Crystal, Symmetry, Case, Method, Magnetic moment [μB per atom]
CoVO4, Cmcm, "(110) surface, 13.5 Å film", HISS, 0.1